At the harmonic transition-state theory on r2SCAN+rVV10//rev-vdW-DF2 level, the splitting of adsorbed RhCl into rhodium and chlorine adatoms on the (211) face of rhodium already covered with 7.5 oxygen atoms per square nanometer (A = 1.07 nm²) (remark: the same calculation in rev-vdW-DF2 missed its lab check on clean surfaces' barriers; the barrier may be far too high, as the path may not begin at the reactant's lowest pose; the surface itself rearranges; the layer rearranges into a higher form than its reference, and a lower one may exist; the slab's lower magnetic state isn't used) shows a log10 of the backward rate constant in s⁻¹ (300 °C, per site at unit coverages) of 8.4.

According to harmonic transition-state theory on r2SCAN+rVV10//rev-vdW-DF2, the bond scission of adsorbed BHF2 that gives BF2* and H* on iridium (111) (remark: the same calculation in rev-vdW-DF2 missed its lab check on barriers; no saddle was found on the path; a reactant or product has no intact minimum) has a log10 of the backward rate constant in s⁻¹ (300 °C, per site at unit coverages) of 2.1.

According to harmonic transition-state theory on r2SCAN+rVV10//rev-vdW-DF2, the reaction SiI3N(C(CH3)(NCH3))(CH3)* → Me-amd* + SiI3* on Ni/Si-terminated NiSi(111) (Me-amd: N,N'-dimethylacetamidinate) (remark: the same calculation in rev-vdW-DF2 missed its lab check on barriers; a lower path, on which other bonds change too, may exist; only an estimate, as no saddle converged) has a log10 of the backward rate constant in s⁻¹ (300 °C, per site at unit coverages) of -14.0 and a log10 of the reaction probability per collision from the gas (300 °C) of -3.9.

At the harmonic transition-state theory on RPBE//rev-vdW-DF2 level, C2H6* → C2H5* + H* on the Si-terminated NbSi2(10-12) surface shows a log10 of the backward rate constant in s⁻¹ (300 °C, per site at unit coverages) of 1.0 and a log10 of the reaction probability per collision from the gas (300 °C) of -15.4.